Relaxed structures from a DFT study of Ti substituting for Co at the coincidence interface of Si-terminated CoSi2(111) with Si-terminated 3C-SiC(111)

They can include metastable forms and reference structures, such as a clean host or a free molecule. Learned potentials proposed many of the starting structures, and made any amorphous part.

A periodic cell (C52Co35Si124Ti), relaxed in r2SCAN with the first 53 atoms held:
212
Lattice="11.2757 0 0 -5.6379 9.765 0 0 0 22.6216" pbc="T T T"
Co 0.56 2.131 0.224
Co 3.724 2.077 0.18
Co 7.621 2.184 0.18
Co 5.58 5.506 0.18
Co -4.067 8.218 0.224
Co 3.518 9.182 0.224
Co -1.726 5.23 0.847
Co 1.977 5.653 0.847
Co -0.24 8.648 0.847
Si 2.005 0.775 1.145
Si 9.608 1.346 1.145
Si 5.312 7.645 1.145
Si 5.624 1.184 1.162
Si 0.259 4.25 1.183
Si 3.857 4.306 1.162
Si 7.444 4.276 1.162
Si -2.081 7.419 1.183
Si 1.834 7.861 1.183
Si 0.004 0 19.827
Si 6.062 1.487 19.945
Si 0.769 2.977 19.949
Si 3.901 3.776 19.945
Si 6.963 4.503 19.945
Si -3.438 7.615 19.949
Si 2.681 8.939 19.949
Si 2.999 0.852 20.002
Si 9.044 2.169 20.002
Si -1.332 5.279 19.962
Si 1.738 5.97 19.962
Si 4.882 6.745 20.002
Si -0.395 8.283 19.962
C -0.994 3.494 20.524
C 2.13 4.197 20.493
C -3.062 5.826 20.493
C 3.115 7.154 20.524
C -2.11 8.883 20.524
C 0.944 9.508 20.493
C 9.593 0.386 20.564
C 1.181 1.268 20.564
C 4.352 2.074 20.629
C 7.309 2.729 20.629
C 5.264 4.963 20.629
C 0.004 6.51 20.604
C 6.151 8.112 20.564
Si 5.642 3.255 22.177
Si 0.004 0 22.281
Si 2.08 3.745 22.298
Si -3.429 6.095 22.298
Si 1.361 9.69 22.298
Si -1.45 3.329 22.35
Si 3.486 6.842 22.35
Si -2.024 9.36 22.35
Si 0.004 6.51 22.529
Si 0.248 2.129 2.628
Si 3.836 2.111 2.597
Si 7.629 2.148 2.601
Si 5.723 5.419 2.603
Si -3.76 8.55 2.641
Si 3.791 8.808 2.621
Si 2.091 5.3 2.985
Si -1.728 5.405 3.008
Si 0.189 8.656 2.988
Co 2.044 0.952 3.408
Co 5.767 1.081 3.434
Co 9.569 1.163 3.392
Co 7.62 4.32 3.42
Co -1.765 7.613 3.44
Co 5.623 7.575 3.392
Co 3.98 4.208 3.475
Co 0.172 4.273 3.511
Co 2.067 7.528 3.451
Si 7.712 0.025 4.242
Si -3.697 6.494 4.238
Si -5.518 9.73 4.225
Si 2.078 3.13 4.285
Si -1.741 3.234 4.301
Si 5.845 3.188 4.331
Si 3.918 6.397 4.299
Si 0.161 6.477 4.324
Si -1.728 9.757 4.321
Si 2.07 1.033 5.743
Si 9.627 1.05 5.731
Si 5.809 7.536 5.728
Si 5.816 1.005 5.758
Si 7.737 4.25 5.775
Si 0.248 4.298 5.82
Si 4.03 4.256 5.779
Si -1.711 7.552 5.779
Si 2.082 7.553 5.771
Co -3.568 6.422 6.531
Co -5.41 9.697 6.53
Co 2.087 9.724 6.52
Co -1.61 3.206 6.576
Co 2.159 3.229 6.606
Co 3.952 6.431 6.554
Co 0.189 6.492 6.585
Co -1.725 9.716 6.626
Co 5.914 3.117 6.656
Si 0.282 2.1 7.311
Si 4.001 2.102 7.311
Si 5.84 5.34 7.274
Si 3.982 8.617 7.267
Si 7.873 2.092 7.4
Si -1.652 5.361 7.37
Si 2.063 5.432 7.378
Si -3.577 8.536 7.362
Si 0.194 8.658 7.351
Si -1.424 3.18 8.842
Si -3.535 6.278 8.823
Si 3.967 6.477 8.785
Si -5.343 9.62 8.773
Si 2.175 9.699 8.757
Si 6.063 2.986 8.901
Si 2.276 3.353 8.869
Si 0.204 6.543 8.85
Si -1.798 9.638 8.867
Co 5.875 5.127 9.512
Co 0.558 2.159 9.609
Co 4.018 8.637 9.568
Co 0.077 8.735 9.713
Co -1.565 5.312 9.796
Co 2.06 5.654 9.843
Co -3.67 8.314 9.831
Co 8.237 1.984 9.856
Si 7.815 4.175 10.235
Si 0.363 4.294 10.225
Si 3.872 4.479 10.227
Si -1.683 7.468 10.211
Si 2.095 0.699 10.258
Si 6.31 1.042 10.277
Si 5.687 7.259 10.262
Si 2.058 7.829 10.293
Si 10.141 0.924 10.356
Ti 4.131 2.048 10.541
Si -1.41 5.302 12.224
Si 8.908 2.228 12.322
Si 1.714 5.976 12.275
Si -3.555 7.656 12.29
Si -0.485 8.294 12.333
Si 0.729 3.037 12.38
Si 6.886 4.547 12.432
Si 11.097 0.083 12.468
Si 2.882 0.757 12.518
Si 6.013 1.516 12.541
Si 3.805 3.85 12.526
Si 4.763 6.829 12.463
Si 2.518 8.946 12.465
C -0.044 6.518 12.927
C 4.231 2.039 12.993
C -1.027 3.513 12.952
C -3.118 5.858 12.969
C -2.22 8.811 13.038
C 9.368 0.502 13.096
C 1.163 1.306 13.073
C 7.259 2.788 13.099
C 2.067 4.261 13.059
C 5.159 5.055 13.066
C 3.003 7.221 13.059
C 6.011 8.118 13.069
C 0.791 9.514 13.073
Si -0.965 3.524 14.868
Si 2.092 4.281 14.943
Si -3.083 5.81 14.882
Si -0.046 6.519 14.85
Si 2.993 7.253 14.936
Si 6.03 8.061 14.944
Si -2.216 8.786 14.924
Si 9.441 0.508 14.961
Si 1.21 1.29 14.958
Si 4.262 2.029 14.959
Si 7.309 2.773 14.971
Si 5.163 5.043 14.963
Si 0.806 9.514 14.963
C -0.53 1.781 15.532
C 8.611 4.04 15.536
C 0.355 4.771 15.512
C 6.474 6.297 15.546
C -1.766 7.035 15.514
C 1.252 7.755 15.533
C 4.284 8.517 15.545
C -3.939 9.307 15.545
C 4.708 0.276 15.557
C 7.726 1.011 15.587
C 2.534 2.532 15.557
C 5.572 3.275 15.558
C 3.422 5.517 15.571
Si -0.499 1.771 17.42
Si 8.646 4.011 17.444
Si 0.381 4.771 17.42
Si 6.511 6.285 17.443
Si -1.749 7.03 17.421
Si 1.274 7.751 17.433
Si 4.317 8.502 17.426
Si -3.918 9.3 17.427
Si 4.721 0.27 17.464
Si 7.76 0.983 17.466
Si 2.548 2.538 17.456
Si 5.601 3.266 17.451
Si 3.452 5.528 17.464
C 11.248 0.014 17.974
C 0.795 3.019 18.042
C -3.465 7.558 18.042
C 2.592 8.982 18.05
C 2.99 0.806 18.085
C 6.024 1.51 18.066
C 9.048 2.231 18.081
C 3.881 3.78 18.064
C 6.922 4.507 18.052
C -1.333 5.278 18.058
C 1.701 6.004 18.06
C 4.795 6.766 18.08
C -0.448 8.273 18.057

A periodic cell (C52Co35Si124Ti), relaxed in r2SCAN with the first 53 atoms held:
212
Lattice="11.2757 0 0 -5.6379 9.765 0 0 0 22.6216" pbc="T T T"
Co 0.56 2.131 0.224
Co 3.724 2.077 0.18
Co 7.621 2.184 0.18
Co 5.58 5.506 0.18
Co -4.067 8.218 0.224
Co 3.518 9.182 0.224
Co -1.726 5.23 0.847
Co 1.977 5.653 0.847
Co -0.24 8.648 0.847
Si 2.005 0.775 1.145
Si 9.608 1.346 1.145
Si 5.312 7.645 1.145
Si 5.624 1.184 1.162
Si 0.259 4.25 1.183
Si 3.857 4.306 1.162
Si 7.444 4.276 1.162
Si -2.081 7.419 1.183
Si 1.834 7.861 1.183
Si 0.004 0 19.827
Si 6.062 1.487 19.945
Si 0.769 2.977 19.949
Si 3.901 3.776 19.945
Si 6.963 4.503 19.945
Si -3.438 7.615 19.949
Si 2.681 8.939 19.949
Si 2.999 0.852 20.002
Si 9.044 2.169 20.002
Si -1.332 5.279 19.962
Si 1.738 5.97 19.962
Si 4.882 6.745 20.002
Si -0.395 8.283 19.962
C -0.994 3.494 20.524
C 2.13 4.197 20.493
C -3.062 5.826 20.493
C 3.115 7.154 20.524
C -2.11 8.883 20.524
C 0.944 9.508 20.493
C 9.593 0.386 20.564
C 1.181 1.268 20.564
C 4.352 2.074 20.629
C 7.309 2.729 20.629
C 5.264 4.963 20.629
C 0.004 6.51 20.604
C 6.151 8.112 20.564
Si 5.642 3.255 22.177
Si 0.004 0 22.281
Si 2.08 3.745 22.298
Si -3.429 6.095 22.298
Si 1.361 9.69 22.298
Si -1.45 3.329 22.35
Si 3.486 6.842 22.35
Si -2.024 9.36 22.35
Si 0.004 6.51 22.529
Si 0.1 2.18 2.625
Si 3.709 2.189 2.598
Si 7.513 2.216 2.599
Si 5.586 5.479 2.6
Si -3.893 8.585 2.617
Si 3.673 8.851 2.625
Si 1.8 5.448 2.995
Si -2.016 5.497 2.98
Si -0.01 8.803 2.987
Co 1.876 1.013 3.389
Co 5.627 1.23 3.446
Co 9.419 1.225 3.4
Co -0.112 4.36 3.42
Co 3.713 4.366 3.419
Co 5.481 7.633 3.399
Co 7.394 4.373 3.468
Co -1.933 7.689 3.452
Co 1.857 7.658 3.465
Si 11.216 0.032 4.233
Si 3.745 0.088 4.25
Si 7.524 0.127 4.242
Si 1.831 3.226 4.206
Si 5.557 3.344 4.323
Si 9.291 3.308 4.303
Si -0.066 6.566 4.303
Si 3.707 6.554 4.305
Si 7.383 6.583 4.26
Si 1.744 1.108 5.714
Si 5.558 1.194 5.739
Si 9.32 1.156 5.737
Si -0.082 4.406 5.738
Si 5.557 7.669 5.744
Si 7.447 4.402 5.789
Si 3.679 4.462 5.752
Si -1.944 7.652 5.757
Si 1.8 7.686 5.773
Co 3.662 0.048 6.49
Co 7.383 0.091 6.532
Co 1.78 3.344 6.473
Co 11.147 0.05 6.558
Co 9.358 3.309 6.577
Co -3.793 6.585 6.555
Co -0.069 6.572 6.566
Co 3.666 6.622 6.596
Co 5.526 3.378 6.659
Si 3.616 2.211 7.026
Si -0.011 2.214 7.348
Si 7.455 2.262 7.268
Si 1.808 5.519 7.34
Si 5.563 5.613 7.332
Si -0.132 8.731 7.336
Si -1.908 5.456 7.356
Si -3.852 8.776 7.364
Si 3.591 8.798 7.368
Si 3.68 0.182 8.738
Si 1.93 3.433 8.749
Si 11.022 0.046 8.82
Si 7.226 0.128 8.793
Si -1.785 3.264 8.834
Si -3.638 6.572 8.81
Si -0.078 6.562 8.823
Si 5.772 3.65 8.888
Si 3.626 6.723 8.87
Co 3.955 2.476 9.149
Co 7.506 2.305 9.494
Co 5.669 5.875 9.625
Co 0.252 2.096 9.769
Co -1.741 5.31 9.795
Co 1.826 5.581 9.782
Co -0.322 8.713 9.811
Co 3.336 8.935 9.776
Ti -3.921 8.86 10.102
Si 5.582 1.258 10.154
Si 0.121 4.261 10.22
Si 3.811 4.49 10.189
Si 1.611 7.727 10.2
Si 9.391 1.338 10.269
Si 2.365 1.484 10.252
Si 7.496 4.498 10.253
Si -1.978 7.376 10.332
Si 5.118 7.902 10.429
Si -1.326 5.247 12.3
Si 1.751 5.935 12.277
Si -0.367 8.297 12.306
Si 2.715 8.942 12.324
Si 0.819 2.926 12.396
Si -5.522 9.641 12.437
Si 3.018 0.767 12.486
Si 6.086 1.476 12.453
Si 9.135 2.158 12.476
Si 3.923 3.783 12.456
Si 6.996 4.477 12.518
Si 4.859 6.732 12.524
Si -3.393 7.516 12.501
C 0.018 6.493 12.937
C -0.89 3.477 13.022
C 2.151 4.199 13.012
C 3.071 7.184 13.01
C 0.953 9.492 13.001
C 9.625 0.404 13.056
C 1.301 1.224 13.111
C 4.349 2.011 13.051
C 7.404 2.702 13.077
C 5.261 4.979 13.1
C -2.994 5.747 13.089
C -2.097 8.79 13.071
C 6.152 7.947 13.192
Si 9.58 0.441 14.943
Si -0.864 3.488 14.92
Si 2.169 4.234 14.918
Si 0.02 6.494 14.861
Si 3.055 7.219 14.909
Si 0.91 9.484 14.91
Si 1.307 1.242 14.976
Si 4.35 1.998 14.955
Si 7.4 2.713 14.966
Si 5.244 4.99 14.986
Si -2.993 5.742 14.97
Si 6.126 7.975 15.026
Si -2.12 8.768 14.951
C -0.436 1.737 15.548
C 0.437 4.747 15.522
C -1.694 7.005 15.544
C 1.321 7.73 15.52
C 4.809 0.247 15.559
C 7.838 0.957 15.557
C 2.612 2.501 15.567
C 5.663 3.231 15.571
C 8.696 3.977 15.574
C 3.488 5.483 15.554
C 6.556 6.225 15.611
C 4.362 8.457 15.559
C -3.856 9.263 15.576
Si -0.448 1.744 17.428
Si 0.431 4.753 17.426
Si -1.702 7.012 17.439
Si 1.316 7.735 17.425
Si 4.358 8.472 17.435
Si -3.866 9.278 17.444
Si 4.779 0.25 17.458
Si 7.817 0.952 17.45
Si 2.595 2.521 17.455
Si 5.654 3.24 17.454
Si 8.694 3.974 17.467
Si 3.492 5.506 17.456
Si 6.558 6.247 17.48
C 0.836 3.002 18.048
C -5.625 9.754 17.98
C 3.036 0.79 18.088
C 6.075 1.489 18.064
C 9.092 2.201 18.088
C 3.922 3.763 18.064
C 6.966 4.477 18.073
C -1.292 5.258 18.066
C 1.74 5.99 18.061
C 4.83 6.74 18.09
C -3.425 7.537 18.06
C -0.407 8.257 18.064
C 2.63 8.96 18.052

A periodic cell (C52Co35Si124Ti), relaxed in r2SCAN with the first 53 atoms held:
212
Lattice="11.2757 0 0 -5.6379 9.765 0 0 0 22.6216" pbc="T T T"
Co 0.56 2.131 0.224
Co 3.724 2.077 0.18
Co 7.621 2.184 0.18
Co 5.58 5.506 0.18
Co -4.067 8.218 0.224
Co 3.518 9.182 0.224
Co -1.726 5.23 0.847
Co 1.977 5.653 0.847
Co -0.24 8.648 0.847
Si 2.005 0.775 1.145
Si 9.608 1.346 1.145
Si 5.312 7.645 1.145
Si 5.624 1.184 1.162
Si 0.259 4.25 1.183
Si 3.857 4.306 1.162
Si 7.444 4.276 1.162
Si -2.081 7.419 1.183
Si 1.834 7.861 1.183
Si 0.004 0 19.827
Si 6.062 1.487 19.945
Si 0.769 2.977 19.949
Si 3.901 3.776 19.945
Si 6.963 4.503 19.945
Si -3.438 7.615 19.949
Si 2.681 8.939 19.949
Si 2.999 0.852 20.002
Si 9.044 2.169 20.002
Si -1.332 5.279 19.962
Si 1.738 5.97 19.962
Si 4.882 6.745 20.002
Si -0.395 8.283 19.962
C -0.994 3.494 20.524
C 2.13 4.197 20.493
C -3.062 5.826 20.493
C 3.115 7.154 20.524
C -2.11 8.883 20.524
C 0.944 9.508 20.493
C 9.593 0.386 20.564
C 1.181 1.268 20.564
C 4.352 2.074 20.629
C 7.309 2.729 20.629
C 5.264 4.963 20.629
C 0.004 6.51 20.604
C 6.151 8.112 20.564
Si 5.642 3.255 22.177
Si 0.004 0 22.281
Si 2.08 3.745 22.298
Si -3.429 6.095 22.298
Si 1.361 9.69 22.298
Si -1.45 3.329 22.35
Si 3.486 6.842 22.35
Si -2.024 9.36 22.35
Si 0.004 6.51 22.529
Si 0.069 2.089 2.626
Si 3.658 2.094 2.593
Si 7.447 2.101 2.595
Si 5.525 5.403 2.588
Si -3.936 8.495 2.624
Si 3.625 8.731 2.64
Si -2.123 5.32 2.968
Si 1.722 5.296 2.985
Si -0.133 8.551 3.002
Co 1.834 0.91 3.393
Co 5.543 0.998 3.389
Co 9.359 1.089 3.374
Co -0.176 4.229 3.434
Co 7.261 4.227 3.44
Co 3.646 4.253 3.407
Co 1.794 7.496 3.449
Co 5.417 7.53 3.405
Co -2.048 7.486 3.502
Si 1.766 3.09 4.24
Si 9.195 3.178 4.202
Si 7.286 6.416 4.245
Si 1.794 9.719 4.221
Si 5.526 9.687 4.216
Si 5.445 3.115 4.258
Si -0.154 6.388 4.335
Si 3.639 6.407 4.302
Si -2.001 9.654 4.279
Si 1.697 0.919 5.732
Si 5.404 0.928 5.726
Si 9.21 0.95 5.684
Si 3.533 4.24 5.718
Si 7.283 4.156 5.719
Si 5.449 7.493 5.726
Si -0.191 4.186 5.759
Si -2.068 7.417 5.806
Si 1.681 7.472 5.783
Co 9.177 3.085 6.413
Co 1.703 3.114 6.535
Co 5.325 3.069 6.544
Co 7.331 6.32 6.529
Co 1.641 9.645 6.519
Co 5.417 9.642 6.53
Co -0.185 6.333 6.612
Co 3.569 6.412 6.61
Co -2.083 9.565 6.554
Si 5.463 5.254 7.086
Si 7.251 2.042 7.202
Si -0.197 2.039 7.256
Si -4.001 8.505 7.263
Si 3.509 8.677 7.303
Si 3.463 1.903 7.362
Si -2.081 5.226 7.377
Si 1.694 5.268 7.352
Si -0.224 8.503 7.393
Si 9.115 2.966 8.553
Si 5.129 2.964 8.796
Si 1.683 3.065 8.823
Si 7.117 6.256 8.805
Si 3.339 6.819 8.797
Si -2.21 9.456 8.821
Si 1.522 9.74 8.828
Si 5.264 9.676 8.83
Si -0.226 6.268 8.912
Co 4.815 5.272 9.191
Co 7.17 2.234 9.48
Co -4.165 8.407 9.502
Co -0.31 2.186 9.568
Co 1.91 5.362 9.695
Co 3.321 1.708 9.828
Co -0.32 8.482 9.808
Co 3.33 8.818 9.85
Si 6.606 4.346 10.149
Ti -2.224 4.841 10.069
Si -2.273 7.37 10.203
Si 5.188 7.373 10.187
Si 1.335 0.749 10.289
Si 5.388 0.957 10.258
Si 9.042 1.235 10.269
Si 3.492 3.888 10.337
Si 1.576 7.516 10.274
Si 0.197 4.193 10.427
Si 3.151 0.944 12.335
Si -0.315 8.342 12.251
Si 2.801 9.023 12.296
Si -1.198 5.27 12.449
Si 1.84 6.054 12.385
Si -3.318 7.601 12.414
Si 0.205 0.118 12.459
Si 6.16 1.536 12.466
Si 9.196 2.248 12.494
Si 0.906 3.124 12.54
Si 7.014 4.55 12.499
Si 4.92 6.854 12.463
Si 3.985 3.839 12.573
C 0.086 6.567 12.993
C 3.161 7.291 13.035
C -2.044 8.901 12.967
C 1.023 9.539 12.986
C 9.7 0.512 13.063
C 1.431 1.395 13.108
C 4.448 2.094 13.116
C 7.459 2.788 13.068
C -0.831 3.529 13.146
C 2.24 4.341 13.131
C 5.302 5.094 13.101
C -2.952 5.816 13.058
C 6.232 8.105 13.06
Si 9.633 0.516 14.947
Si 0.069 6.559 14.899
Si 3.118 7.294 14.926
Si 6.181 8.073 14.948
Si -2.076 8.842 14.883
Si 0.962 9.534 14.895
Si 1.388 1.332 14.978
Si 4.41 2.055 14.984
Si 7.442 2.781 14.97
Si -0.821 3.535 14.998
Si 2.227 4.324 15.002
Si 5.285 5.068 14.988
Si -2.958 5.8 14.958
C 4.856 0.29 15.549
C 7.881 1.016 15.549
C -1.662 7.07 15.521
C 1.375 7.787 15.533
C 4.424 8.529 15.545
C -3.803 9.333 15.543
C -0.374 1.785 15.572
C 2.673 2.572 15.602
C 5.71 3.303 15.581
C 8.727 4.039 15.593
C 0.477 4.809 15.569
C 3.544 5.562 15.593
C 6.593 6.312 15.577
Si 7.843 0.988 17.445
Si -0.414 1.771 17.442
Si -1.682 7.052 17.428
Si 1.347 7.771 17.432
Si 4.395 8.511 17.427
Si -3.836 9.313 17.426
Si 4.806 0.275 17.451
Si 2.626 2.557 17.476
Si 5.682 3.281 17.46
Si 8.712 4.013 17.478
Si 0.455 4.792 17.454
Si 3.526 5.551 17.479
Si 6.583 6.297 17.465
C 0.045 0.016 17.982
C 2.66 8.993 18.047
C 3.061 0.816 18.087
C 6.097 1.518 18.06
C 9.115 2.231 18.087
C 0.859 3.031 18.059
C 3.948 3.797 18.074
C 6.985 4.518 18.072
C -1.276 5.293 18.07
C 1.765 6.024 18.072
C 4.859 6.779 18.093
C -3.403 7.572 18.052
C -0.384 8.283 18.062

A slab (C52Co35Si124Ti, net moment 1 μB), relaxed in r2SCAN with the first 53 atoms held:
212
Lattice="11.2757 0 0 -5.6379 9.765 0 0 0 33.52" pbc="T T F"
Si 0.004 0 13.895
Si 6.061 1.487 14.012
Si 0.769 2.977 14.017
Si 3.901 3.776 14.012
Si 6.963 4.503 14.012
Si -1.332 5.278 14.03
Si 1.738 5.97 14.03
Si -3.438 7.615 14.017
Si -0.395 8.283 14.03
Si 2.681 8.939 14.017
Si 2.999 0.852 14.07
Si 9.044 2.168 14.07
Si 4.882 6.745 14.07
C 9.593 0.386 14.632
C 1.181 1.268 14.632
C -0.994 3.494 14.591
C 2.13 4.197 14.561
C -3.062 5.826 14.561
C 3.115 7.154 14.591
C 6.151 8.112 14.632
C -2.11 8.883 14.591
C 0.944 9.508 14.561
C 4.352 2.074 14.696
C 7.309 2.729 14.696
C 5.264 4.963 14.696
C 0.004 6.51 14.671
Si 5.642 3.255 16.244
Si 0.004 0 16.348
Si -1.45 3.329 16.417
Si 2.08 3.745 16.365
Si -3.429 6.095 16.365
Si 3.485 6.842 16.417
Si -2.024 9.36 16.417
Si 1.361 9.69 16.365
Si 0.004 6.51 16.596
Co 0.56 2.131 16.913
Co 3.724 2.077 16.869
Co 7.621 2.183 16.869
Co 5.58 5.505 16.869
Co -4.067 8.218 16.913
Co 3.518 9.182 16.913
Co -1.726 5.23 17.536
Co 1.977 5.653 17.536
Co -0.24 8.648 17.536
Si 2.005 0.775 17.835
Si 9.608 1.346 17.835
Si 5.312 7.645 17.835
Si 5.624 1.184 17.851
Si 0.259 4.25 17.872
Si 3.857 4.306 17.851
Si 7.444 4.276 17.851
Si -2.081 7.419 17.872
Si 1.834 7.861 17.872
Si 0 -0.001 6.504
Si 3.037 0.752 6.504
Si 6.074 1.502 6.512
Si 9.109 2.252 6.503
Si 0.878 3.01 6.503
Si 3.914 3.759 6.513
Si 6.946 4.509 6.514
Si -1.297 5.26 6.5
Si 1.74 6.007 6.501
Si 4.777 6.759 6.506
Si -3.462 7.508 6.505
Si -0.429 8.264 6.5
Si 2.599 9.009 6.505
C 9.538 0.496 7.092
C 1.301 1.254 7.091
C 4.338 2.002 7.103
C 7.377 2.755 7.103
C -0.861 3.506 7.087
C 2.179 4.26 7.102
C 5.214 5.01 7.108
C -3.026 5.757 7.104
C 0.007 6.51 7.09
C 3.041 7.258 7.092
C 6.081 8.011 7.093
C -2.161 8.764 7.091
C 0.868 9.514 7.103
Si 9.538 0.494 8.994
Si 1.3 1.259 8.994
Si 4.335 2.005 9.007
Si 7.377 2.75 9.007
Si -0.864 3.507 8.991
Si 2.174 4.265 9.006
Si 5.214 5.011 9.01
Si -3.023 5.756 9.007
Si 0.005 6.51 8.994
Si 3.04 7.258 8.994
Si 6.084 8.012 8.995
Si -2.161 8.765 8.994
Si 0.865 9.511 9.006
C 4.766 0.251 9.623
C 7.804 0.992 9.617
C -0.443 1.755 9.595
C 2.599 2.514 9.616
C 5.641 3.255 9.615
C 8.682 3.998 9.622
C 0.434 4.761 9.608
C 3.479 5.516 9.624
C 6.523 6.261 9.618
C -1.725 7.013 9.61
C 1.305 7.757 9.61
C 4.345 8.502 9.597
C -3.891 9.274 9.596
Si 4.756 0.255 11.525
Si 7.801 0.972 11.515
Si -0.453 1.754 11.487
Si 2.584 2.526 11.515
Si 5.642 3.255 11.508
Si 8.683 3.988 11.525
Si 0.426 4.761 11.507
Si 3.487 5.523 11.525
Si 6.54 6.268 11.516
Si -1.722 7.02 11.508
Si 1.308 7.75 11.508
Si 4.352 8.493 11.488
Si -3.887 9.284 11.487
C 0.004 0 12.04
C 3.018 0.794 12.146
C 6.059 1.5 12.123
C 9.085 2.214 12.146
C 0.829 3.007 12.113
C 3.913 3.772 12.123
C 6.954 4.494 12.123
C -1.302 5.266 12.13
C 1.734 6.001 12.13
C 4.822 6.758 12.146
C -3.442 7.547 12.114
C -0.42 8.264 12.131
C 2.625 8.977 12.113
Si 0.167 2.139 19.315
Si 3.761 2.139 19.301
Si 7.556 2.183 19.302
Si 5.621 5.446 19.299
Si -3.858 8.561 19.31
Si 3.712 8.845 19.319
Si 1.88 5.361 19.683
Si -1.914 5.468 19.683
Si 0.079 8.715 19.682
Co 1.948 0.963 20.087
Co 5.687 1.143 20.132
Co 9.479 1.214 20.109
Co 3.793 4.277 20.13
Co 7.47 4.351 20.121
Co 5.507 7.608 20.082
Co -1.878 7.665 20.13
Co -0.035 4.292 20.153
Co 1.95 7.58 20.152
Si 0.005 0.002 20.929
Si 1.905 3.16 20.939
Si 7.436 6.549 20.92
Si 3.817 0.046 21.001
Si 7.602 0.067 20.951
Si 5.654 3.262 20.979
Si 9.345 3.289 21.04
Si 3.781 6.446 21.001
Si 0.011 6.513 20.991
Si 1.9 1.06 22.441
Si 5.612 7.607 22.43
Si 5.663 1.101 22.477
Si 9.426 1.13 22.482
Si 0.003 4.33 22.48
Si 3.777 4.325 22.472
Si 7.509 4.354 22.464
Si -1.874 7.605 22.453
Si 1.911 7.592 22.484
Co 0.023 -0.001 23.233
Co 1.881 3.239 23.219
Co -3.765 6.535 23.182
Co 0.007 6.508 23.232
Co 1.9 9.764 23.23
Co -1.887 3.327 23.331
Co 5.659 3.261 23.266
Co 3.771 6.489 23.271
Co -1.849 9.76 23.267
Si 0 2.173 24.032
Si 3.769 2.184 24.01
Si 1.888 5.408 24.037
Si 5.653 5.426 24.038
Si -3.74 8.692 24.038
Si 3.779 8.678 24.028
Si 7.537 2.165 24.05
Si -1.881 5.496 24.148
Si 0.023 8.673 24.054
Si 7.477 6.531 25.417
Si 3.779 0.028 25.507
Si 1.89 3.26 25.533
Si 0.064 6.497 25.467
Si -5.587 9.744 25.549
Si 1.866 9.732 25.55
Si 5.664 3.263 25.565
Si -1.874 3.354 25.639
Si 3.785 6.488 25.556
Co 0.004 2.143 26.306
Co 7.538 2.119 26.326
Co 3.775 2.19 26.284
Co 3.781 8.686 26.314
Co 1.878 5.428 26.357
Co 5.718 5.446 26.366
Co -3.693 8.59 26.403
Co -0.026 8.58 26.418
Si 1.901 1.083 26.943
Si 9.418 1.058 26.942
Si 5.641 1.07 26.952
Si 3.792 4.357 26.984
Ti -1.907 5.932 26.984
Si 1.974 7.605 26.965
Si 5.587 7.621 26.965
Si 0.071 4.225 27.051
Si 7.464 4.179 27.091
Si -1.863 8.45 27.574
